DFT results

Calculations on the second transition state in the aqueous cleavage of the Ga-P bond of Ga(OH)2(H2O)-PH2 (a cluster model of GaP) by H3PO4 (3 further explicit waters, etchant at 1 mol/L, a path on which the metal first binds the new group; at this point: H transfer) with ωB97M-V/SMD//B3LYP-D4 yield a Wiberg bond order (WBO) of the gallium–phosphorus bond to the leaving group of 0.77, an IAO partial charge of the central Ga of 1.13 e and a leaving-phosphorus IAO charge of 0.03 e.